crystal, symmetry, case, theory, result
Au3CuSn4Sr2, "P1, #1", -, r²SCAN, volume 25 A^3/atom
PbCN2, Pnma, "sheet, 2 layers", r2SCAN+rVV10, energy of cleavage 0.4 J m-2
ordered CdSe0.75Te0.25, "Pm, #6", -, HSE, computed largest spacing between adjacent energy levels near the Fermi level 1.222 eV; computed occupied-unoccupied gap 1.222 eV
F6InLa, "Fm-3m, #225", "S-on-F substitution (S_F), 1 in every 24 substituted", WC, total spin magnetic moment of the cell 1 μB; largest on-site spin moment 0.862 μB